With DFT (r2SCAN), we obtain for hexagonal YRuAl (P-6m2, #187) (fixed YRuGa cell) an average distance from each atom to its closest neighbor of 2.694 Å and a mean bond length between the Al site and its 3 nearest neighbours of 2.500 Å.
With r2SCAN+D3(BJ), we obtain for beta-GaTe (+1.8% shear deformation between [11-20] and [1-100]) an average distance from each atom to its closest neighbor of 2.541 Å, a shortest Te–neighbor distance in the first coordination shell of 2.658 Å and a longest Te bond length in the first coordination shell of 2.670 Å.
With DFT (r2SCAN), we obtain for Hf6N2O (P-31m) (on the lattice of Ti6N2O) an average distance from each atom to its closest neighbor of 2.125 Å and a mean bond length between the Hf site and its 3 nearest neighbours of 2.128 Å.
With DFT (r2SCAN), we obtain for trigonal NaRhS2 (P-3m1, #164) (ε = +2% along [11-20], all other strain components zero) an average distance from each atom to its closest neighbor of 2.523 Å, a shortest S–neighbor distance in the first coordination shell of 2.404 Å and a longest S bond length in the first coordination shell of 2.417 Å.